Simulation summary

Calculations on Zn_Mo defect at a depth of 2.3 Å in Mo/Si-terminated tetragonal MoSi2(110) with r2SCAN+rVV10 on rescaled rev-vdW-DF2 geometries (remark: the same calculation in rev-vdW-DF2 missed its lab check on pure metals) yield a formation energy of substitutional Zn on the Mo site (referenced to the elemental solids) of 3.73 eV and an E_seg (vs. equivalent site 4.6 Å deep, negative when this site is preferred) of -0.29 eV.

Calculations on one niobium atom incorporated on the aluminum sublattice in the outermost plane of the aluminum-terminated (100) face of NiAl with BEEF-vdW on rescaled rev-vdW-DF2 geometries (remark: the same calculation in rev-vdW-DF2 missed its lab check on pure metals; the clean slab may be magnetic) yield a formation energy of substitutional Nb on the Al site (referenced to the elemental solids) of 1.20 eV.

With BEEF-vdW on rescaled rev-vdW-DF2 geometries, we obtain for a single cobalt atom substituted into the ruthenium lattice 4.4 Å beneath the (10-11) face (remark: the same calculation in rev-vdW-DF2 missed its lab check on pure metals; a lower magnetic state may have been missed) an energy of substituting an atom from ferromagnetic solid cobalt for ruthenium, with the removed atom going to solid ruthenium of 0.40 eV.

Calculations on Sn in place of one Si atom 3.3 Å below the Ni/Si-terminated NiSi(010) surface (axes b < a < c) with rev-vdW-DF2 (remark: this method missed its lab check on pure metals) yield a substitution energy E_sub (Sn from solid α-Sn, Si to solid Si) of 1.20 eV and an E_seg (vs. equivalent site 5.0 Å deep, negative when this site is preferred) of -0.11 eV.

With rev-vdW-DF2, we obtain for a single Mg-for-Mo substitution in the uppermost atomic plane of Mo(111) (remark: this method missed its lab check on pure metals) a formation energy of substitutional Mg on the Mo site (referenced to the elemental solids) of -1.03 eV and an E_seg (vs. equivalent site 5.2 Å deep, negative when this site is preferred) of -2.31 eV.

Calculations on Ge_Ru substitutional defect in amorphous Ru72B28 (sample mean, one value per site) with r2SCAN (remark: not checked against measurements; a learned potential made the glass) yield a site-substitution energy against elemental bulk Ge and Ru of 0.05 eV.

Calculations on Ru in place of one Ta atom 0.6 Å below the N-terminated ε-TaN(10-11) surface with RPBE on rescaled rev-vdW-DF2 geometries (remark: the same calculation in rev-vdW-DF2 missed its lab check on pure metals) yield a formation energy of substitutional Ru on the Ta site (referenced to the elemental solids) of 1.92 eV and an E_seg (vs. equivalent site 3.7 Å deep, negative when this site is preferred) of -2.12 eV.

With BEEF-vdW on rescaled rev-vdW-DF2 geometries, we obtain for H occupying a single Si vacancy 3.5 Å below the δ-Ni2Si(100) surface with Ni termination (b < a < c, H at the edge of the vacancy, including the vacancy formation energy) (remark: the same calculation in rev-vdW-DF2 missed its lab check on pure metals; the clean slab may be magnetic) a substitution energy of H for Si, H from gaseous ½ H2, Si returned to solid Si of 2.12 eV.

With BEEF-vdW on rescaled rev-vdW-DF2 geometries, we obtain for a single Zr-for-Cu substitution in the uppermost atomic plane of Cu(100) (remark: the same calculation in rev-vdW-DF2 missed its lab check on pure metals) a formation energy of substitutional Zr on the Cu site (referenced to the elemental solids) of 0.53 eV and an E_seg (vs. equivalent site 5.4 Å deep, negative when this site is preferred) of 0.22 eV.

With rev-vdW-DF2, we obtain for a single W_Si defect in the first atomic layer of TiSi(210) (Si/Ti termination) (axes labelled so that b < c < a) (remark: this method missed its lab check on pure metals) a formation energy of substitutional W on the Si site (referenced to the elemental solids) of 3.37 eV and an E_seg (vs. equivalent site 5.0 Å deep, negative when this site is preferred) of 0.20 eV.

Calculations on Au_Hf substitutional defect in amorphous Hf41Si11N48 (sample mean, one value per site) with r2SCAN (remark: not checked against measurements; a learned potential made the glass) yield a site-substitution energy against elemental bulk Au and Hf of 3.55 eV.

With rev-vdW-DF2, we obtain for one Mg atom replacing one Sc atom 2.6 Å under the Sc-terminated (010) face of ScSi (c < a < b setting) (remark: this method missed its lab check on pure metals; run without spin, though it may be magnetic) a formation energy of substitutional Mg on the Sc site (referenced to the elemental solids) of 1.75 eV.